{"compound": "the gas-phase reaction MoOBr4 + H2 → Mo(O)HBr3 + HBr", "method": "ωB97M(2)//PBE0-D3(BJ)", "remark": "not checked against measurements", "298 K reaction enthalpy [kJ/mol]": 47.0}
{"compound": "amorphous In-Ga-Zn oxide (In:Ga:Zn = 3:1:2)", "system": "In atom (bonded to 6 O; 3.81 Å from the defect) at an O vacancy holding one H (charge +1; as H on metal; the missing O was bonded to 2 In, 1 Ga and 1 Zn; nearest metals Zn at 2.0 Å, In at 2.1 Å, Ga at 2.3 Å, In at 2.5 Å and Zn at 3.2 Å)", "method": "LAK on r2SCAN geometries", "remark": "such values missed their lab check, which had only other elements; a learned potential made the glass", "QCC C_Q for In-115 [MHz]": -136}
{"compound": "low-density amorphous structure of InGaZnO₄ at 4.75 grams per cubic centimetre", "system": "O atom (bonded to 2 Ga and 1 Zn; 2.98 Å from the defect) at an O vacancy (charge 0; the missing O was bonded to 2 In and 1 Ga; nearest metals Ga at 1.4 Å, In at 1.7 Å, In at 2.3 Å, Ga at 3.3 Å and Zn at 3.8 Å)", "method": "r²SCAN", "remark": "such values missed their lab check; a learned potential made the glass", "oxygen-17 quadrupolar coupling C_Q [MHz]": 5.48, "quadrupole asymmetry parameter η": 0.46}
{"compound": "amorphous SiO₂ with 4.1 OH/nm²", "system": "reaction O-[C8H11O2Si]* + HfCp(NMe2)3 → O-Hf(C5H5)(NMe2)2* + [C8H11O2Si]NMe2 (HfCp(NMe2)3 = (cyclopentadienyl)tris(dimethylamido)hafnium) at a full inhibitor layer of trimethoxy(phenyl)silane (bound by SiPh(OMe)3 + H* → SiC8H11O2* + CH4O; 2.1 per nm²), less one molecule per cell,, 1.45 nm² cell, gas at 10 Pa", "method": "transition-state theory on ωB97M-V//r2SCAN+rVV10", "remark": "not checked against measurements; an unconfirmed saddle; one patch of a glass that a learned potential made; the reference layer relaxed to a lower form; the slab has a lower form; with estimated vibrations", "log10 of the rate constant from the adsorbed state in s⁻¹ at 250 °C": -3.5}
{"compound": "In-Ga-Zn oxide (amorphous, 3:2:1 metal atomic ratio)", "system": "In atom (neighbours O at 2.08, 2.14, 2.16, 2.16 and 2.25 Å; nearest metal Zn at 3.07 Å; 4.17 Å from the defect) at an O vacancy holding one H (charge 0; as H on metal; the missing O was bonded to 1 In, 1 Ga and 1 Zn; nearest metals Zn at 1.9 Å, Ga at 1.9 Å, In at 2.2 Å, Ga at 3.3 Å and Ga at 3.8 Å)", "method": "LAK on r2SCAN geometries", "remark": "a learned potential made the glass; this form is never the stable one in HSE06", "local s spin magnetization inside the PAW sphere [electrons]": 0.004, "l = 1 projected spin population in the atom's PAW augmentation sphere [electrons]": 0.003, "d component of the site-projected spin magnetisation (PAW sphere) [electrons]": 0.001}
{"compound": "the gas-phase dissociation Fe(dmbd)(CO)2⁺ → Fe(CO)2⁺ + dmbd", "system": "dmbd: 2,3-dimethylbutadiene", "method": "ωB97M-V//ωB97X-D3(BJ)", "remark": "not checked against measurements; a ground state's spin is unsure", "dissociation energy at 0 K [eV]": 1.80}
{"compound": "homogeneous gas-phase protolytic reaction between SiH(CH₃)₃ and CH₃OH producing SiH(CH₃)₂(OCH₃) and CH₄", "method": "transition-state theory with Eckart tunneling on CCSD(T)//ωB97X-D3(BJ)", "remark": "the same calculation in ωB97M-V missed its lab check on rates", "decadic logarithm of the reaction rate constant in cm³ per molecule per second at 100 °C in the high-pressure limit": -38.9, "decadic logarithm of the reaction rate constant in cm³ per molecule per second at 200 °C in the high-pressure limit": -33.7, "decadic logarithm of the reaction rate constant in cm³ per molecule per second at 300 °C in the high-pressure limit": -30.3, "decadic logarithm of the reaction rate constant in cm³ per molecule per second at 400 °C in the high-pressure limit": -27.8}
{"compound": "dissociation step *MoO(C₂H₄)F₃ → *MoOF₃ + *C₂H₄ on the (110) facet of Mo", "method": "rev-vdW-DF2", "remark": "this method puts whole depositions too far uphill", "reaction energy at infinite separation of the adsorbed species [eV]": -0.49}